Calculations on NaBa2O6At (Fm-3m) with PBEsol yield an isotropic Poisson ratio (VRH) of 0.252, a polycrystalline longitudinal elastic wave velocity v$_l$ of 4.665 km s⁻¹, a S-wave velocity of the polycrystalline material of 2.686 km s⁻¹ and a Debye temperature from elastic constants of 359.0 K.